Ni2CuSn in Fm-3m, +3% uniaxial strain along [110], other dimensions held by PET-OMat-S (machine-learned potential) -> total energy per atom referenced to zero strain 8.112 meV atom⁻¹, uniaxial stress σ (positive in tension) 6.259 GPa
Ni3Au2Zn3 in P-4m2, -0.75% uniaxial strain along [001] by CHGNet 0.3.0 (machine-learned potential) -> total energy per atom referenced to zero strain 0.103 meV atom⁻¹, uniaxial stress σ (positive in tension) -0.312 GPa